Computed values

Crystal	Symmetry	Functional	Lattice vibrational free energy at 50 K [meV per atom]	Lattice vibrational free energy at 100 K [meV per atom]	Lattice vibrational free energy at 200 K [meV per atom]	Lattice vibrational free energy at 298 K [meV per atom]	Lattice vibrational free energy at 600 K [meV per atom]	Lattice vibrational free energy at 1000 K [meV per atom]
Ca3Ce2ZrN6	C2/m	r²SCAN	53	51	41	22	-74	-260
InGa2AlO6	C2/c	r²SCAN	74	73	66	52	-24	-181
TlSbTeSe	R3m	r2SCAN+rVV10	12	2	-34	-83	-276	-592
Tb3CuSiS7	P63	r²SCAN	41	38	22	-4	-124	-341
NbNiP	Pnma	r²SCAN	44	43	31	9	-97	-296
MnV4Se8	F-43m	r²SCAN	32	29	11	-18	-149	-382
Sc2Se3	P21/m	r2SCAN+rVV10	31	27	8	-22	-156	-393
BaSr2(PO4)2	R-3m	r²SCAN	78	76	65	47	-42	-214
Mg3CoCl8	R-3m	r2SCAN+U+rVV10	37	34	18	-7	-128	-348
InGaSeS	P-3m1	r2SCAN+rVV10	31	26	5	-26	-166	-410
Ca2InSbO6	P21/c	r²SCAN	63	61	52	36	-53	-225
Pb8Zn(BO3)6	R-3	r²SCAN	78	74	60	38	-64	-251
C7H6BFO3	P-1	r2SCAN+rVV10	194	192	186	176	126	22
Gd2Ir2O7	Fd-3m	r²SCAN	64	62	52	34	-56	-232
MnH2CPO6	C2/m	r2SCAN+U	135	134	126	114	47	-87
Ba3Sc2Bi4	C2/m	r2SCAN+rVV10	16	6	-27	-73	-256	-560
B2 ScMg	-	r²SCAN	34	31	14	-13	-139	-365
Ga	Cmcm	r²SCAN	17	9	-22	-65	-241	-534
K3YF6	P21/c	r²SCAN	35	31	12	-18	-150	-384
SrAl2As2O7	R32	r²SCAN	74	72	62	45	-42	-212
LaTaO4	C2/c	r²SCAN	63	61	51	32	-61	-240
HgO2	C2/m	r2SCAN+rVV10	53	49	30	3	-119	-336
Ba2ZnSb2	Ibam	r2SCAN+rVV10	16	9	-22	-65	-240	-532
Cs2PbO2	P-1	r2SCAN+rVV10	29	21	-6	-44	-201	-470
aluminogermanate sodalite Li4Al3Ge3O12Cl	-	r²SCAN	79	78	70	56	-21	-176
CuInAl4S8	R3m	r²SCAN	47	45	33	12	-92	-289
Zr3O	P6322	r²SCAN	42	39	25	1	-114	-325
AgV2O6	P-1	r²SCAN	71	69	61	45	-39	-205
GdY3V4O16	C222	r²SCAN	72	70	61	45	-41	-209
Tl3VSe4	I-43m	r2SCAN+rVV10	18	7	-28	-75	-262	-570
Y4RuCd	F-43m	r²SCAN	19	12	-16	-55	-221	-501
WPt2	Immm	r²SCAN	24	20	-2	-35	-182	-436